r²SCAN+rVV10 predicts that the band of the symmetric Ge-Si stretch of SiH2 bonded to two Ge (one mode per cell) at the reacting site before the step SiH2* → SiH* + H* (bridging neighbouring atoms of two dimers in one row (Ge and Ge)) on 2×1 Si(001) surface (clean except at the reaction site) (slab model with a cell area of 2.4 nm²) has an average length of the stretching bonds of 2.446 angstrom and a longitudinal Cartesian force constant between the bonded atoms of 6.0 eV/Å².
ωB97M-V//ωB97X-D3(BJ) predicts that the gas-phase protolysis SiH(N(CH3)2)3 + HBr → SiHBr(N(CH3)2)2 + HN(CH3)2 (remark: this method missed its lab check on activation energies) has an enthalpy of the singlet transition state for step 2 of 2 relative to the separated reactants at 298 K of -19.9 kJ/mol.
ωB97M-V/SMD//B3LYP-D4 gives Si-O hydrolysis in Si(OH)3-OSi(NH2)3 (SiON cluster model, aqueous, H3PO4-assisted) (3 additional explicit water molecules, 1 M etchant, associative mechanism) (remark: this method missed its lab check; in ωB97M-V/SMD it lies below a neighboring minimum, so is no barrier from that side) a Gibbs energy ΔG at 25 °C of transition state 2 (2 hydrogen transfers) referenced to infinitely separated reactants of 60.2 kJ/mol and a ΔG(TS3, Si–O cleavage) vs. separated reactants at 25 °C of 54.9 kJ/mol.
r²SCAN-D4/SMD//B3LYP-D4 predicts that the aqueous cleavage of the Si-O bond of SiF-O at a bridgehead of the cage Si(OSiH2O)3SiH (a cluster model of SiO2) by H3PO4 (3 further explicit waters, etchant at 1 mol/L, associative path) (remark: this method missed its lab check) has a Gibbs free energy of association of the separated reactants into the reactant complex at 25 °C of 29.8 kJ/mol, a free energy of the Si–O bond-forming transition state TS1 relative to the isolated reactants at 25 °C of 57.8 kJ/mol, a Gibbs free energy of the intermediate (adduct) relative to the separated reactants at 25 °C of 42.0 kJ/mol, a G_rel of transition state 2 (H transfer and Si–O bond rupture, 25 °C, zero at the isolated reactants) of 52.5 kJ/mol and a ΔG of the product complex vs. separated reactants (25 °C) of 6.6 kJ/mol.
r²SCAN gives vacancy-assisted yttrium migration in niobium disilicide (P6222, no. 180) (occupying the Nb lattice site, associated with a missing Nb atom) (remark: this method missed its lab check; an upper bound) a Q at fixed vacancy concentration of 4.46 eV.
r²SCAN gives Mg on In's site next to P on In's site in zinc-blende InP (F-43m) (charge 0, C1 symmetry, local vibrational mode: the 10th highest of 12 found about its light atoms, in a phonon gap) (remark: its lab check passed, but had no case like this; further local modes may be missing) a change in harmonic vibrational wavenumber when magnesium-26 replaces magnesium-24 in the defect center of -1.8 cm^-1.
r²SCAN gives Ti solute at the Σ17(410)[001] STGB in fcc Cu (segregant areal density 1.26 nm^-2) (remark: this method missed its lab check) a minimum segregation energy over all sites, relative to the most stable bulk Cu site (negative if bound) of -0.84 eV.
ωB97M-V//ωB97X-D3(BJ) predicts that the product complex of the gas-phase abstraction Al(CH3CH(CH3)O)(CH3)2 + O → Al(CH3CH(CH2)O)(CH3)2 + OH (multiplicity = 3) (remark: not checked against measurements) has an enthalpy minus the summed enthalpies of the isolated reactants, all at 298 K of -214.2 kJ/mol.
r²SCAN gives near-interfacial C_i defect in an a-HfO2/a-InGaZn4O7 stack (1.1 Å into the amorphous InGaZn4O7 from interface 2, bonded to 3 O at charge +4, bonded to 1 In + 2 O at charge 0, Fermi level at the VBM of amorphous InGaZn4O7, against graphite) (remark: one site in one model; includes a wider rearrangement of the stack; the defect moves or rebonds away from this site; not converged with the cell's size; not checked against measurements) a defect formation energy in charge state +1 of 1.92 eV and a defect formation energy in charge state 0 of 3.15 eV.
B3LYP-D4/C-PCM with no outer waters gives aqueous [Rh(C2H4NO2)(H2O)4]²⁺ (octahedral, singlet, ligand bound by 1 amine N and 1 carboxyl O; ligand, in any protonation state: glycinate) a d(O–H) of the most positively charged hydrogen of 0.975 angstrom, a zero-point energy of 460.1 kJ/mol and a rhodium coordination number (CN) of 6.
HSE06-D3(BJ) on r²SCAN+rVV10 geometries predicts that ZrSe2 under SnSSe (S-Sn-Se from the bottom), AbC CaB-stacked bilayer (stacking listed bottom to top, anions in uppercase, layers strained to a common in-plane lattice constant) (remark: not checked against measurements) has an electrostatic potential difference (vacuum above minus vacuum below) of 402.1 mV.
HSE06 gives interstitial Co in MgZnO2 (Pmc21) (an ordered alloy) (remark: a lower state may be missing; a further charge may be stable; this method missed its lab check) a highest stable charge state of 2 e and a lower end of the stable charge-state range of 0.00 e.
r²SCAN + transition-state theory predicts that H interstitial in amorphous In-Ga-Zn-O (In:Ga:Zn = 1:4:1) (independent structural model 7 with 174 atoms) (remark: a learned potential made the glass; the activation energy is too high, to judge by measurements) has a common logarithm of the pre-exponential diffusion constant D₀ in cm² s⁻¹, charge state +1, 100 to 400 °C of -1.8.
optB88-vdW//rev-vdW-DF2 predicts that the reaction Rh(C2H4)2(acac)* → Rh(C2H4)(acac)* + C2H4* on Rh(111) precovered with 5.7 NH per nm² (1.57 nm² cell, acac: acetylacetonate) (remark: the same calculation in rev-vdW-DF2 missed its lab check on clean surfaces' barriers; the barrier may be far too high, as the path may not begin at the reactant's lowest pose; any barrier to entering the layer is left out; DFT didn't follow the whole path) has an apparent activation energy relative to the gas-phase reactant of -0.05 eV.
RPBE on rescaled r²SCAN geometries gives a free-standing 1.44 nm thick (110) film of RuSi (Pm-3m) (7 atomic layers, 300 K, current along [001]) (remark: not checked against measurements) a width-normalised Sharvin conductance GSh/W of 12.9 G₀/nm, a conductance per unit cross-section in the ballistic limit of 0.686 ×10¹⁵ S/m², a bulk-normalized ballistic conductance per area of 1.54 and a bulk-normalized conductivity (CRTA, same τ as bulk) of 1.09.
DD-PBE0 on HSE06 geometries predicts that a rhodium substitutional on titanium in antiferrodistortive strontium titanium trioxide (charge +1, spin 1, about C1 symmetry, nucleus: Sr with 12 O at 2.66 to 2.86 Å, 3.38 Å from the atom with the most spin) (remark: some of the distortion may be the host's own) has an electric quadrupole coupling constant of strontium-87 of 6.55 MHz and a Voronoi spin population of the atom of 0.002 electrons.
harmonic transition-state theory on RPBE//rev-vdW-DF2 gives the reaction Mo(N(CH3)2)3(NH2)* + H* → Mo(N(CH3)2)2(NH2)* + HN(CH3)2* on Mo/N-terminated β-Mo2N(001) (remark: the saddle is only one stage's, and another may be higher; DFT didn't follow the whole path) a common logarithm of the rate constant of the forward reaction in s⁻¹ per site, at 200 °C and unit coverages of -4.8, a common logarithm of the rate constant of the forward reaction in s⁻¹ per site, at 300 °C and unit coverages of -1.7, a common logarithm of the rate constant of the forward reaction in s⁻¹ per site, at 400 °C and unit coverages of 0.5 and a log10 of the reverse rate constant in s⁻¹ at 300 °C, per site at unit coverages of -7.7.
HSE06 predicts that Ni on B's site in BN (F-43m) (charge -1, spin 1, about Cs symmetry, nucleus: Ni with 4 N at 1.81 to 1.82 Å, part of the defect and with the most spin) has a Voronoi spin population of the atom of 1.543 electrons, a s contribution to the site's PAW-sphere spin magnetisation of 0.005 electrons, a l = 1 component of the spin population in the atom's PAW sphere of 0.062 electrons and a d-orbital spin population in the atom's PAW sphere of 1.408 electrons.
harmonic transition-state theory on rev-vdW-DF2 predicts that CH3CH2I* decomposition to CH3CHI* and H* on the (111) face of iridium carrying 3.1 acetylacetonate groups per square nanometer (1.61 nm² cell, acac: acetylacetonate) (remark: this method missed its lab check on clean surfaces' barriers; the layer has a lower arrangement that the search missed; the layer rearranges into a higher form than its reference, and a lower one may exist; the search may have missed a lower arrangement of the layer) has a log10 of the forward rate constant in s⁻¹ at 200 °C of -8.6, a log10 of the forward rate constant in s⁻¹ at 300 °C of -5.1, a log10 of the forward rate constant in s⁻¹ at 400 °C of -2.6 and a base-10 logarithm of the reaction probability per incident gas molecule at 300 °C, if not blocked by the layer of -18.6.
RPBE on r²SCAN geometries predicts that an extra Mg atom in amorphous Cu50Zr50 (relaxed from the largest voids, mean over sites) (remark: not checked against measurements; a learned potential made the glass) has a solution energy referenced to bulk Mg of 0.76 eV and a solution energy at the saddle point of the lowest-barrier hop, relative to bulk Mg of 1.40 eV.
r²SCAN gives InAlP2 (P-4m2) with S on 1.56% of the P sites (3.4×10²⁰ cm⁻³) (ordered alloy, periodic array of neutral dopants, at the undoped r2SCAN lattice, no spin-orbit coupling) (remark: not checked against measurements) a Fermi velocity relative to that of the undoped band, corrected for supercell zone folding of 0.98, a Bloch spectral weight of the unfolded band at the Fermi level EF of 89 %, a S band character at EF of 3.1 % and a replaced-atom character of the undoped band at the Fermi surface of 0.6 %.
HSE06 predicts that a complex of a nitrogen substitutional on oxygen and a scandium substitutional on hafnium in baddeleyite-type hafnium(IV) oxide (lowest-energy configuration for each charge state) (remark: the supercell may bias an open shell's anisotropy; not checked against measurements) has a ΔE^f (q = +1, EF = Ev, hydrostatic, ΔV/V0 = -1.5%) of 35 meV, a ΔE^f (q = +1, EF = Ev, hydrostatic, ΔV/V0 = +1.5%) of -32 meV, a formation enthalpy change of the defect in charge state +1 with -2% equibiaxial strain in the (001) plane, Fermi energy at the valence-band edge of -2 meV, a formation enthalpy change of the defect in charge state +1 with +2% equibiaxial strain in the (001) plane, Fermi energy at the valence-band edge of -95 meV, a formation energy change ΔE_form at the VBM for defect charge +1 (uniaxial stress ∥ [100], -1% strain) of 22 meV and a formation energy change ΔE_form at the VBM for defect charge +1 (uniaxial stress ∥ [100], +1% strain) of -22 meV.
TASK gives an O vacancy with 2 N in place of 2 O beside it near the interface of Al2O3 on Si(001) (d = 0.2 Å from interface 1 (upper Si(001)/a-Al2O3 interface) into amorphous Al2O3) (remark: one site in one model; one charge is only metastable; includes a wider rearrangement of the stack; its rebonding leaves an atom further out short of a bond; the same calculation in HSE06 missed its lab check) a trap energy ET − EV for the -1/-2 transition, referenced to the Si valence band of -0.23 eV.
optB88-vdW on rev-vdW-DF2 geometries predicts that an ordered monolayer of the sulfonic acid C4H10O3S (R-SO3H → RSO3* + H*, R = butyl, H* on a surface anion) on unpassivated (110) face of rutile-structured SnO2 (molecules packed at 2.33 per nm², 1 to a cell) (remark: not checked against measurements; sensitive to the slab's thickness) has a ΔE_rxn per molecule (vs uncoated surface + gas, negative if favourable) of -3.52 eV.